Au7Ag2 (space group P-31m)
functional: r²SCAN+D4+SOC
remark: doubtful: it includes the strain energy of another functional's geometry
heat of formation: -0.04 eV per atom

Ag3Mg (space group C2/m, #12), neutral V_Ag (site 1 of 3), 32 atoms/cell
functional: vdW-DF-C09
near-Fermi-level density of states (DOS, window half-width ≈ 0.4 eV): 0.264 states/eV per atom

CuNi5Se8 (space group F-43m, #216)
functional: PBEsol
heat of formation: -0.31 eV per atom

Co2Si3V (space group R3m, #160)
functional: HISS
calculated band gap: 0.00 eV

AgCaO2 (space group C2/m, #12)
functional: SevenNet-l3i5 (machine-learned potential)
heat of formation: -1.55 eV per atom

ZrSnS2Te2 (space group P3m1), Sb substituting for Sn (next to 6 Te), 1 in 8
functional: rVV10
ΔE_sub: 0.25 eV

AuInSn (space group F-43m, #216)
functional: PET-OMat-S (machine-learned potential)
remark: without LO-TO splitting
ω_max(Γ): 104 1/cm

CNb2Se2 (space group R-3m, #166)
functional: rev-vdW-DF2
lowest zone-center optical phonon frequency (negative if imaginary): 107.3 1/cm

epsilon-Al8Fe5, Ni_Fe (12-fold site), 1 of 10 replaced
functional: PBEsol+DMFT
largest paramagnetic-state d-shell local moment at long times: 1.365 μB
highest instantaneous on-site magnetic moment of the d electrons: 2.079 μB

Ge2NbSi2W(100) surface (space group C2/m, #12), 16.3 Å thick
functional: PBEsol
WF: 4.27 eV

Hg3Zn2Te5 (space group Imm2), (010) surface, 11.2 Å film
functional: r2SCAN
conduction band minimum below the vacuum level: 4.04 eV

CaCd4P6Sr3 (space group Cm, #8)
functional: r2SCAN
harmonic average of the effective mass of holes over crystal directions: 0.376 mₑ
enthalpy of mixing ΔH_mix from the C2/m end members Sr2Cd2P3 and Ca2Cd2P3: 9.055 meV/atom

Pd4Al (space group P213), (001) surface, 6.6 Å film
functional: MS-B86bl
near-Fermi-level density of states (DOS, window half-width ≈ 0.2 eV): 0.670 states/eV per atom

gallium mononitride, Co_Ga, 1 of 18 replaced
functional: PBEsol
total magnetic moment per cell: 4 μB
highest spin magnetic moment among all atomic sites: 2.571 μB

BiSe4Te (space group P-1, #2)
functional: r²SCAN-L
remark: doubtful: it includes the strain energy of another functional's geometry
heat of formation: -0.07 eV per atom

CsCrSe2 (space group R-3m)
functional: EV93
calculated band gap: 1.17 eV